Calculated properties

At the ωB97M-V//ωB97X-D3(BJ) level, gaseous Mn(CO)5⁻ (anion of: pentacarbonylmanganese) shows a ground state multiplicity M of 1.